Task: estimate the r²SCAN result for Ge (#227) ((111)[1-10] shear loading, all other σ_ij = 0).
Answer: shortest interatomic distance d(Ge–Ge) at the highest stress for pairs that were neighbours before straining 2.43 Å and maximum Ge-Ge distance at maximum stress among pairs that are neighbors at zero strain 2.52 Å